Computed values

We ran PET-MAD-S 1.6 (machine-learned potential) on Ti$_{2}$Ag [No. 139] (constrained to the Zr$_{2}$Ag lattice) (remark: without LO-TO splitting) and found that its highest zone-center phonon frequency is 235 cm-1.
When Sr2TiRuO6 [P4/mmm] (at 2 GPa) is calculated with PBE, the lattice constant a is 3.911 Å, the lattice constant c is 7.933 Å, the density is 5.750 g/cm³, the mean distance to the nearest neighbour is 2.113 Å and the mean distance from the Ti site to its 6 nearest neighbours is 1.953 Å.
We ran r2SCAN on Y6ScAlN8 [C2/m] and found that its calculated band gap is 0.60 eV.
When Ba$_{2}$ZrTiO$_{6}$ [No. 25] (uniaxial strain ε = -0.75% along [001]) is calculated with PBEsol, the energy relative to the unstrained cell is 0.565 meV/atom and the uniaxial stress, positive in tension is -1.498 GPa.